Compound	Space group	Case	Functional	Remark	Result
Sr7Bi16HgO48	No. 162	-	DFT-HSE06	-	total magnetic moment per atom 0.00 μB per atom
Ba3Sn2O7	I4/mmm	-	DD-RSH-CAM with spin-orbit coupling	-	calculated band gap E_g 4.83 eV
Fe11Ti5O24	No. 1	-	DFT-HSE06	-	calculated band gap E_g 1.57 eV
olivine Mg2GeO4	-	Ga-on-Ge substitution	the study of a defect (r²SCAN, against HSE06's band edges, with one trapped carrier's self-interaction removed)	-	defect formation energy for a midgap Fermi level, minimized over the allowed atomic chemical potentials 1.12 eV
Ti3N2	No. 12	neutral N vacancy	DFT-r2SCAN	-	net magnetic moment of the vacancy supercell relative to the pristine supercell 0.00 μB
Cu4TiS4	No. 121	-	DFT-HSE06	-	calculated band gap E_g 2.40 eV
ZrPdSb	No. 62	compare: mixture	LDA against the same mixture relaxed again	-	energy above the competing phase assemblage in the local-density approximation -10 meV per atom
La3Mn2Sb3O14(10-11)	No. 166	-	DFT-r2SCAN	may be polar	surface energy γ 1.08 J/m²
VMo3	No. 225	-	DFT-PBEsol	-	cell volume per atom 14.7 Å³/atom
Y4CO3	Pm-3m	-	DFT-r2SCAN	-	bulk modulus 154 GPa
Pd2Te	Pnma	interstitial O	DFT-r2SCAN	-	single-atom oxygen binding energy in the host -0.14 eV; effective volume of one added oxygen atom 6.8 Å³; total magnetic moment of the cell with one extra O atom relative to the pristine cell 0.00 μB
NaCd2InTe4	No. 121	-	a fit to the RPA's screening (on r²SCAN's bands)	-	screening wavenumber 1.09 Å⁻¹